Computed values

| formula | space group | case | theory | remark | result |
|---|---|---|---|---|---|
| SrZrO3 | Imma | +2.4% shear strain between [010] and [001] | DFT-PBEsol | - | mean nearest-neighbour distance 2.164 Å; shortest Zr nearest-neighbour distance 2.084 Å; distance from Zr to its farthest first-shell neighbor 2.096 Å |
| ScGaN<sub>2</sub> | Cm, No. 8 | -0.75% (001) biaxial strain | PET-OMat-S (machine-learned potential) | - | strain energy per atom 0.929 meV/atom; ⟨σ<sub>∥</sub>⟩ (tension positive) -1.482 GPa |
| K6ZnTe4 | P63mc | +2% biaxial strain in the (0001) plane | PET-MAD-S 1.6 (machine-learned potential) | - | strain energy per atom 2.597 meV/atom; ⟨σ<sub>∥</sub>⟩ (tension positive) 0.551 GPa |
| GdRu2Ge2 | I4/mmm | - | DFT-PBEsol | - | density of states N(E) averaged over approximately E<sub>F</sub> ± 0.2 eV 0.582 states/eV per atom; largest local magnetic moment (spin contribution) 6.802 Bohr magnetons |
| ZrSi<sub>4</sub>N<sub>5</sub> | R-3m, No. 166 | - | DFT-r2SCAN | - | density of states N(E) averaged over approximately E<sub>F</sub> ± 0.2 eV 0.237 states/eV per atom |
| MgHg<sub>3</sub>Ge<sub>2</sub>Se<sub>8</sub> | C2, No. 5 | -0.8% (001) biaxial strain | PBEsol+D3(BJ) | - | average volume per atom 25 Å3/atom |
| Tb<sub>4</sub>CoAg | F-43m, No. 216 | - | DFT-PBE | - | unit-cell parameter a 13.35 Å |
| BeMnN2 (beryllium manganese nitride) | P6_3/mmc | - | MACE-MPA-0 (machine-learned potential) | without LO-TO splitting | top zone-centre optical mode 638 cm^-1 |